1. cubic LiPtIn₂ (space group Fm3̄m, cubic), neutral indium vacancy defect, 32-atom supercell, elemental reference states: MACE-MPA-0 (machine-learned potential) formation energy -0.16 eV
2. monoclinic Ta₇Mo (space group P2/m, monoclinic), neutral molybdenum-on-tantalum antisite (site 2 of 4), 32-site supercell, μ_Ta at the Ta-rich limit: OFR2 (remark: doubtful: it includes the strain energy of another functional's geometry) formation energy -0.04 eV
3. LiFePb2O6 (space group R3), neutral Pb vacancy (site 2 of 2), 40-atom cell, from the pure elements: AM05 (remark: doubtful: it includes the strain energy of another functional's geometry) formation energy 3.54 eV
4. FeCo4Al5 (space group P4/mmm), neutral Co vacancy (site 1 of 2), 40-atom cell, from the pure elements: DFT (PBEsol) formation energy 1.45 eV